At the WC level, Sb_Ca in brownmillerite Ca2Al2O5 (1 out of 8) shows a total spin magnetic moment of the cell of 1 μB.

According to HSE12s, Fe_Cu (site 2 of 3) in Ca2Cu4AlGe3 [C222] (1 out of 12) (remark: doubtful) has a total spin magnetic moment of the cell of 3.551 μB.

At the hybrid DFT (HSE06) level, a neutral Ti-on-Cr antisite in Ti4CrCN4 [R-3m] (40-atom cell) shows a total spin magnetic moment of the cell of 4.354 μB and a largest local magnetic moment (spin contribution) of 2.450 μB.

According to hybrid DFT (HSE06), Mg_In (site 2 of 2) in In2Al3PAs4 [R3m] (1 out of 8) (remark: doubtful) has a total spin magnetic moment of the cell of 0.000 μB and a largest local magnetic moment (spin contribution) of 0.000 μB.

At the DFT (r2SCAN) level, Nd_La in LaCoH6 [R-3m] (1 out of 4) shows a total spin magnetic moment of the cell of 3 μB and a largest local magnetic moment (spin contribution) of 3.060 μB.

According to DFT-LDA, Sb_Se (site 2 of 2) in Ca5MnSe6 [C2/m] (1 out of 18) has a total spin magnetic moment of the cell of 14 μB and a largest local magnetic moment (spin contribution) of 4.740 μB.

According to DFT (r2SCAN), Ni substituting for Ag in chalcopyrite AgGaS2 [I-42d] (1 in 8) has a total spin magnetic moment of the cell of 1 μB and a largest local magnetic moment (spin contribution) of 0.890 μB.

According to TM, Nb_Os in double perovskite Ca2FeOsO6 (1 out of 4) (remark: doubtful) has a total spin magnetic moment of the cell of 7 μB and a largest local magnetic moment (spin contribution) of 1.804 μB.

At the DFT (PBEsol) level, Mg_Al in AgAlSSe [I212121] (1 out of 8) (remark: doubtful) shows a total spin magnetic moment of the cell of 0.330 μB and a largest local magnetic moment (spin contribution) of 0.046 μB.

According to HSE03, neutral Vac_Te (3-fold site) in Ti4SnTe8 [I-4m2] (26 atoms per supercell) has a total spin magnetic moment of the cell of 7.33 μB and a largest local magnetic moment (spin contribution) of 1.010 μB.

At the LDA+U level, Fe_Sc in ScNbO4 [C2/m] (1 out of 6) shows a total spin magnetic moment of the cell of 5 μB and a largest local magnetic moment (spin contribution) of 4.127 μB.

According to DFT-LDA, C substituting for N (5-fold site) in Mg3N2 [P63/mmc] (1 in 28) has a total spin magnetic moment of the cell of 1 μB and a largest local magnetic moment (spin contribution) of 0.499 μB.

According to WC, Cu_Fe in Fe2TlSe2 [I4/mmm] (1 out of 10) has a total spin magnetic moment of the cell of 30.89 μB and a largest local magnetic moment (spin contribution) of 3.120 μB.

According to HLE17, Bi_Se (next to 3 Mg and 1 Zn) in MgCd2ZnSe4 [P3m1] (1 out of 16) (remark: doubtful) has a total spin magnetic moment of the cell of 1.013 μB.

According to PBEsol+SOC, Ir_Mg in MgSiO3 post-perovskite (1 out of 6) has a total spin magnetic moment of the cell of 0.989 μB, a largest local magnetic moment (spin contribution) of 0.701 μB and a largest orbital moment magnitude on any atom of 0.378 μB.

At the DFT (PBEsol) level, Br_O (4-fold site) in Zn3V2O8 [Cmce] (1 out of 16) shows a total spin magnetic moment of the cell of 1 μB and a largest local magnetic moment (spin contribution) of 0.665 μB.